Calculated properties

crystal & case & theory & remark & internuclear separation at closest approach for E = 30 eV [Å] \\
\hline
two-atom system of uncharged P and Hf in free space & lowest-energy state found, zero impact parameter, as a function of c.m. collision energy & scalar-relativistic MP2 & not checked against measurements; lacks spin-orbit coupling, which matters here; less sure, as one determinant describes the pair poorly & 1.306 \\